Simulation summary

rhombohedral YMg2Pd4Al (space group R-3m) was studied in r²SCAN, where its bulk modulus B equals 105 GPa.
manaksite (KNaMnSi4O10) was studied in r2SCAN+U, where its single-crystal elastic constant C44 equals 31.6 GPa, its single-crystal elastic constant C55 equals 29.4 GPa, its single-crystal elastic constant C66 equals 30.5 GPa, its single-crystal elastic constant C14 equals -1.6 GPa, its single-crystal elastic constant C15 equals 4.1 GPa and its single-crystal elastic constant C16 equals -10.5 GPa.